Calculated properties

* am-InGaZnO4, O atom (neighbours Ga at 1.87 Å (which has 4 O), In at 2.09 Å (6 O), In at 2.13 Å (5 O), Zn at 2.31 Å (5 O)), defect-free melt-quenched model 7, after rearrangement to a lower-energy configuration, 1 eV broadening, energies calibrated against the measured peak of ZnO: r²SCAN with half a core hole (remark: not checked against measurements; a learned potential made the glass) O K-edge XAS peak cross-section (1st of 2 peaks) 1.25 Mb, absolute height of the 2nd of 2 peaks in the oxygen K-edge absorption spectrum 0.92 Mb